Computed values

clean nickel (111) surface, ordered monolayer of the alcohol C8H18O (R-OH → RO* + ½ H2, R = octyl), surface density 4.81 molecules per nm², 1 in each cell by rev-vdW-DF2 (remark: this kind of calculation missed its lab check; such tilts were far too large) → chain tilt angle from the surface normal 32 °
clean iridium (111) surface, ordered monolayer of the thiol C10H5F17S (R-SH → RS* + ½ H2, R = 1H,1H,2H,2H-perfluorodecyl), surface density 2.24 molecules per nm², 1 in each cell by rev-vdW-DF2 (remark: this kind of calculation missed its lab check; such tilts were far too large) → chain tilt angle from the surface normal 57 °